Simulation summary

With DFT-PBEsol, we obtain for VLiO3 [C2/c, #15] a mean distance from Li to its 6 nearest neighbours of 2.241 Å.